We ran LDA (VWN) on SnBiO$_{2}$I (space group I4mm) and found that its m$_{e}$* is 0.24 mₑ.
We ran r2SCAN+rVV10 on MgCd$_{2}$SeTe$_{2}$ (space group Cm) and found that its m$_{e}$* is 0.13 mₑ.